First-principles data

orthorhombic GaPdLaCa (Amm2) was studied in r2SCAN, where its energy of formation equals -0.68 eV per atom.
hexagonal Ag$_6$Ba$_2$Cs (P6/mmm) was studied in r2SCAN, where its computed band gap equals 0.00 eV.
Ge:Ga (30 nm, [Ga] = 4×10²⁰ cm⁻³) on Ge:P ([P] = 1×10¹⁶ cm⁻³) after a 850 °C/0.003 s anneal was studied in r2SCAN solubilities by mass action, with pair-diffusion equations, where its active dopant at the surface equals 39.9 10¹⁹ cm⁻³.
Within r2SCAN+rVV10, monoclinic La$_2$C$_2$Te (P2$_1$/c) is found to have a density of 5.95 g/cm³, an energy above competing phases of 26 meV/atom, a cohesive energy of 6.26 eV/atom and a states at Fermi level of 0.20 per eV per atom.
trigonal PbLi$_2$F$_6$ (P$\bar{3}$1m) was studied in HSE06, where its computed band gap equals 5.42 eV.
Within B3LYP-D3(BJ), (Me2N)2GeH2 (T = 140 °C) is found to have a saddle energy on oxide of -0.05 eV and a reaction energy on oxide of -0.55 eV.
Within r2SCAN, rhombohedral TaRhMg$_2$O$_6$ (R3) is found to have a volume of 10.7 Å³ per atom.
Within r2SCAN, trigonal Cu$_2$ThCaSi$_2$ (P$\bar{3}$m1) is found to have an energy of formation of -0.60 eV per atom.